With MS1, we obtain for rhombohedral Sn2GeSi (R3m) a formation energy of 0.2 eV/atom. With r2SCAN+SOC, we obtain for orthorhombic ZrV5Ga2N2 (Amm2) a formation energy of -0.8 eV/atom.